Calculated properties

When Ta2Se8I (I422) is measured, the optical gap is 0.25 eV (charge density wave state, full gap 2Delta, optical conductivity). tetragonal Ta2Se8I (space group I422) was studied in DFT (PBE), where its calculated VBM–CBM gap equals 0.00 eV.
Within DFT (PBEsol), orthorhombic ZrGe2SiO8 (space group Cmmm) is found to have a calculated VBM–CBM gap of 2.13 eV.
orthorhombic ordered Mg0.75Zn0.25O (space group Pmm2) (+1.5% (010) biaxial strain) was studied in LDA (VWN), where its calculated VBM–CBM gap equals 1.74 eV.
Within PBE0@PBE, MgAl2HfO6 (space group R32) is found to have a calculated VBM–CBM gap of 6.20 eV.
Within DFT (PBE), L12 Pt3Zn (space group Pm-3m) (+2% uniaxial strain along [001]) is found to have a calculated VBM–CBM gap of 0.00 eV.
Within DFT (PBE), W2CoAl5 (space group P4/mmm) (+1.5% uniaxial strain along [100], other dimensions held) is found to have a calculated VBM–CBM gap of 0.00 eV.
Within DFT (PBE), HfTiNb2N4 (space group Pmm2) is found to have a calculated VBM–CBM gap of 0.00 eV.
Within DFT (PBE), a sheet of PbSb2Te4 is found to have a calculated VBM–CBM gap of 0.77 eV.